Simulation summary

TiNbB4 (P6/mmm) | r²SCAN | calculated E_gap 0.00 eV